Simulation summary

Sr6Sb3O2, (101)-cut slab, about 15 Å thick (on the ordered crystal's own axes), with N for the outermost O | hybrid DFT (HSE06) | calculated band gap 0.0 eV
YZrSe3 in P21/m, (010) surface, 3.8 Å film | HISS | calculated band gap 1.0 eV
Zr3Rh2PdAl3 (10-10) surface in #189, 12.3 Å film | hybrid DFT (HSE06) | calculated band gap 0.0 eV
V8W in I4/mmm, (100) surface, 8.9 Å film | DFT (PBEsol) | calculated band gap 0.0 eV
Rb2Li4Ac2Bi3Sb in Cm | hybrid DFT (HSE06) | calculated band gap 1.2 eV
ordered In0.2Ga0.8As0.2Sb0.8 (100) surface in #44, 4.3 Å film | BEEF-vdW | calculated band gap 1.1 eV
Cr2CuAgSbS6 in C2 | hybrid DFT (HSE06) | calculated band gap 0.6 eV
Pd5Zn in #189 | r²SCAN+D3(BJ) | calculated band gap 0.0 eV
distrontium cerium oxide (010) surface in #55, 5.1 Å film | hybrid DFT (HSE06) | calculated band gap 3.9 eV
MgSb2F8 in #12, two-dimensional crystal, 2 layers | HSE06+D3 | calculated band gap 6.4 eV
SrZrAs2O8 in #12 | TM | calculated band gap 3.6 eV
CsRbPdSe2 in #12 | HSEsol | calculated band gap 1.9 eV
Co4Pd (11-20) surface in #166, 7.6 Å film | hybrid DFT (HSE06) | calculated band gap 0.0 eV
Ta2AuAl in #123 | hybrid DFT (HSE06) | calculated band gap 0.0 eV
Sc4SbTe3 (100) surface in #139, 8.7 Å film | hybrid DFT (HSE06) | calculated band gap 0.0 eV
TaCo4Al5 (110) surface in #123, 4.0 Å film | vdW-DF-cx | calculated band gap 0.0 eV